Computed values

In-Ga-Zn oxide (amorphous, 2:1:3 metal atomic ratio), O atom (neighbours Ga at 1.90 Å (which has 4 O), Zn at 2.04 Å (4 O), Zn at 2.19 Å (4 O), In at 2.21 Å (5 O); 2.19 Å from the defect) at an O vacancy (charge 0; the missing O was bonded to 3 In and 1 Zn; nearest metals In at 2.2 Å, In at 2.3 Å, Zn at 2.4 Å, Zn at 3.2 Å and Zn at 3.2 Å), convolved with a 1 eV broadening function, energies calibrated on the observed peak of ZnO / r2SCAN with a full core hole (remark: such values missed their lab check; a learned potential made the glass; it may ionize in a larger cell; includes a lasting rearrangement of the glass) / onset of the O K-edge absorption (where the cross-section reaches 0.25 Mb): 532.14 eV / centroid of the O K-edge absorption (over 528 to 548 eV): 538.37 eV / peak energy of the O K-edge absorption (1st of 2 peaks): 534.5 eV / peak energy of the O K-edge absorption (2nd of 2 peaks): 546.7 eV
In-Ga-Zn oxide (amorphous, 2:3:1 metal atomic ratio), O atom (of a hydroxyl; neighbours In at 2.20 Å (which has 6 O), In at 2.22 Å (6 O); H at 0.974 Å; 0.97 Å from the defect) at interstitial H (charge +1; as a hydroxyl; nearest metals Ga at 2.6 Å, In at 2.7 Å, In at 2.7 Å, Zn at 3.2 Å and Ga at 3.2 Å), convolved with a 1 eV broadening function, energies calibrated on the observed peak of ZnO / r2SCAN with a full core hole (remark: such values missed their lab check; a learned potential made the glass; includes a lasting rearrangement of the glass) / onset of the O K-edge absorption (where the cross-section reaches 0.25 Mb): 533.26 eV / centroid of the O K-edge absorption (over 528 to 548 eV): 538.87 eV / peak energy of the O K-edge absorption (1st of 2 peaks): 535.5 eV / peak energy of the O K-edge absorption (2nd of 2 peaks): 538.0 eV
amorphous Ga-Zn-O with Ga:Zn = 1:1, O atom (neighbours Ga at 1.87 Å (which has 4 O), Ga at 1.90 Å (3 O), Zn at 2.05 Å (4 O); 2.06 Å from the defect) at an O vacancy (charge 0; the missing O was bonded to 2 Ga and 1 Zn; nearest metals Ga at 1.4 Å, Zn at 1.9 Å, Ga at 2.0 Å, Ga at 3.3 Å and Ga at 3.4 Å), convolved with a 1 eV broadening function, energies calibrated on the observed peak of ZnO / LAK with a full core hole on r2SCAN geometries (remark: such values missed their lab check; a learned potential made the glass) / onset of the O K-edge absorption (where the cross-section reaches 0.25 Mb): 531.57 eV / centroid of the O K-edge absorption (over 528 to 548 eV): 538.49 eV / peak energy of the O K-edge absorption (1st of 2 peaks): 534.7 eV / peak energy of the O K-edge absorption (2nd of 2 peaks): 547.1 eV
a-InGaZnO4 (cooling rate 3 K/ps), O atom (neighbours Ga at 1.83 Å (which has 4 O), Zn at 1.98 Å (5 O), Zn at 2.02 Å (4 O), In at 2.24 Å (6 O); 2.24 Å from the defect) at an O vacancy (charge +2; the missing O was bonded to 2 Ga and 2 Zn; nearest metals Ga at 2.1 Å, Zn at 2.2 Å, Zn at 2.3 Å, Ga at 2.4 Å and In at 3.4 Å), convolved with a 1 eV broadening function, energies calibrated on the observed peak of ZnO / r2SCAN with half a core hole (remark: such values missed their lab check; a learned potential made the glass) / onset of the O K-edge absorption (where the cross-section reaches 0.25 Mb): 531.90 eV / centroid of the O K-edge absorption (over 528 to 548 eV): 539.43 eV / peak energy of the O K-edge absorption (1st of 2 peaks): 534.6 eV / peak energy of the O K-edge absorption (2nd of 2 peaks): 540.9 eV
amorphous In-Zn-O with In:Zn = 1:2, O atom (of those within 4 Å) whose 1s level changes most at an O vacancy (charge 0) / r2SCAN with half a core hole (remark: such values missed their lab check; a learned potential made the glass; some sites may ionize in a larger cell; some sites aren't minima in HSE06; some sites include a lasting rearrangement of the glass) / onset of the O K-edge absorption (where the cross-section reaches 0.25 Mb, with 1 eV broadening, calibrated to ZnO's measured peak, mean over 26 sites): 531.22 eV / onset of the O K-edge absorption (where the cross-section reaches 0.25 Mb, with 1 eV broadening, calibrated to ZnO's measured peak, lowest of 26 sites): 530.71 eV / onset of the O K-edge absorption (where the cross-section reaches 0.25 Mb, with 1 eV broadening, calibrated to ZnO's measured peak, highest of 26 sites): 532.00 eV / scatter (1σ) of the onset of the O K-edge absorption (over 26 sites): 0.38 eV / onset of the O K-edge absorption (where the cross-section reaches 0.25 Mb, with 1 eV broadening, calibrated to ZnO's measured peak, mean over the 8 sites where it's bonded to 2 In and 2 Zn): 531.02 eV / onset of the O K-edge absorption (where the cross-section reaches 0.25 Mb, with 1 eV broadening, calibrated to ZnO's measured peak, mean over the 3 sites where it's bonded to 1 In and 2 Zn): 531.11 eV
amorphous In-Ga-O with In:Ga = 2:1, O atom (neighbours Ga at 1.93 Å (which has 5 O), In at 2.12 Å (6 O), In at 2.23 Å (6 O), In at 2.26 Å (6 O)), defect-free, melt-quenched sample 3, broadened by 1 eV, energy scale aligned to the experimental peak of ZnO / LAK with a full core hole on r2SCAN geometries (remark: such values missed their lab check; a learned potential made the glass) / onset of the O K-edge absorption (where the cross-section reaches 0.25 Mb): 531.98 eV / centroid of the O K-edge absorption (over 528 to 548 eV): 538.38 eV / peak energy of the O K-edge absorption (1st of 3 peaks): 534.6 eV / peak energy of the O K-edge absorption (2nd of 3 peaks): 536.3 eV / peak energy of the O K-edge absorption (3rd of 3 peaks): 538.8 eV
amorphous In-Zn-O with In:Zn = 2:1, O atom (neighbours In at 2.13 Å (which has 5 O), In at 2.16 Å (6 O), In at 2.18 Å (6 O)), defect-free, melt-quenched sample 3, broadened by 1 eV, energy scale aligned to the experimental peak of ZnO / r2SCAN with a full core hole (remark: such values missed their lab check; a learned potential made the glass) / onset of the O K-edge absorption (where the cross-section reaches 0.25 Mb): 531.13 eV / centroid of the O K-edge absorption (over 528 to 548 eV): 537.91 eV / peak energy of the O K-edge absorption (1st of 4 peaks): 532.6 eV / peak energy of the O K-edge absorption (2nd of 4 peaks): 536.5 eV / peak energy of the O K-edge absorption (3rd of 4 peaks): 538.1 eV / peak energy of the O K-edge absorption (4th of 4 peaks): 544.9 eV
amorphous Ga-Zn-O with Ga:Zn = 1:2, O atom (neighbours Zn at 1.94 Å (which has 3 O), Ga at 1.95 Å (4 O), Zn at 2.02 Å (4 O), Zn at 2.14 Å (5 O); 3.47 Å from the defect) at an O vacancy (charge +2; the missing O was bonded to 1 Ga and 3 Zn; nearest metals Zn at 2.3 Å, Zn at 2.4 Å, Zn at 2.7 Å, Ga at 3.0 Å and Ga at 3.5 Å), convolved with a 1 eV broadening function, energies calibrated on the observed peak of ZnO / LAK with a full core hole on r2SCAN geometries (remark: such values missed their lab check; a learned potential made the glass) / onset of the O K-edge absorption (where the cross-section reaches 0.25 Mb): 532.17 eV / centroid of the O K-edge absorption (over 528 to 548 eV): 538.57 eV / peak energy of the O K-edge absorption (1st of 4 peaks): 533.7 eV / peak energy of the O K-edge absorption (2nd of 4 peaks): 535.9 eV / peak energy of the O K-edge absorption (3rd of 4 peaks): 538.0 eV / peak energy of the O K-edge absorption (4th of 4 peaks): 545.9 eV